Computed values

According to r2SCAN meta-GGA, a-Ti0.33(Si,Ge)0.67/Si0.5Ge0.5 contact sample no. 3 with Ga_Ge at film site no. 3 (4 Ti + 2 Si coordination) has a dopant-induced volume change of 0.450 Å3, an energy retained once the dopant has been removed of 0.00088 eV and a magnitude of the irreversible volume change left after dopant removal of 0.052 Å3.